Compound	Symmetry	Case	Method	Strain normal to the (0001) plane [%]
LaYGeI₂	R3m	+1% biaxial strain in the (0001) plane	PBE+D3(BJ)	-0.728